DD-PBE0 on HSE06 geometries predicts that P on Si's site next to Ti on Hf's site in HfSiO4 (I41/amd) (charge -2, spin 1/2, about C1 symmetry, nucleus: Hf with 8 O at 2.10 to 2.30 Å, 3.65 Å from the atom with the most spin) has a net spin on the atom (in its Voronoi cell) of 0.003 electrons.
HSE06 predicts that Sn on P's site in zinc-blende GaP (F-43m) (charge 0, spin 1/2, about C1 symmetry, nucleus: Ga with 3 P at 2.33 to 2.34 Å and 1 Sn at 2.66 Å, 2.66 Å from the atom with the most spin) has a net spin on the atom (in its Voronoi cell) of 0.197 electrons, a net s spin on the atom (in its PAW sphere) of 0.010 electrons, a net p spin on the atom (in its PAW sphere) of 0.144 electrons and a net d spin on the atom (in its PAW sphere) of 0.018 electrons.
r2SCAN on HSE06 geometries predicts that a Ni-on-Si substitution in sinoite (N2OSi2) (charge 0, spin 2, about C1 symmetry, nucleus: Ni with 1 O at 1.77 Å and 3 N at 1.84 to 1.90 Å, part of the defect and with the most spin) has a net spin on the atom (in its Voronoi cell) of 1.965 electrons.
DD-PBE0 on HSE06 geometries gives F on O's site next to Nb on Hf's site in monoclinic HfO2 (P21/c) (charge +1, spin 1/2, on the O site with 3 Hf at a mean 2.08 Å, about C1 symmetry, nucleus: Hf with 7 O at 2.04 to 2.25 Å, 3.56 Å from the atom with the most spin) a net spin on the atom (in its Voronoi cell) of 0.003 electrons.
DD-PBE0 on HSE06 geometries predicts that Au on Si's site next to Ga on Si's site in diamond cubic Si (Fd-3m) (charge 0, spin 1, about C3v symmetry, nucleus: Au with 3 Si at 2.42 Å and 1 Ga at 2.66 Å, part of the defect and with the most spin) (remark: the ground state is unsure) has a net spin on the atom (in its Voronoi cell) of 0.311 electrons.
PBEsol on HSE06 geometries gives a Ga-on-Zr substitution next to a Ta-on-Zr substitution in baddeleyite (O2Zr) (charge -1, spin 1/2, about C1 symmetry, nucleus: Ta with 7 O at 2.02 to 2.22 Å, part of the defect and with the most spin) a net spin on the atom (in its Voronoi cell) of 0.448 electrons.
r2SCAN on HSE06 geometries predicts that Rh on Ge's site in rutile GeO2 (P42/mnm) (charge 0, spin 1/2, about D2h symmetry, nucleus: Rh with 6 O at 1.93 to 1.95 Å, part of the defect and with the most spin) has a net spin on the atom (in its Voronoi cell) of 0.622 electrons.
DD-PBE0 on HSE06 geometries gives a Mn-on-Si substitution in zinc blende Si0.5Ge0.5 (an ordered alloy, charge +1, spin 1, about Td symmetry, nucleus: Si with 4 Ge at 2.40 Å, 7.86 Å from the atom with the most spin, mean of 12 alike) (remark: may be spin-contaminated) a net spin on the atom (in its Voronoi cell) of -0.011 electrons.